Calculated properties

Al2K2Se3Te (C2, monoclinic) | r2SCAN | formation energy: -1.2 eV/atom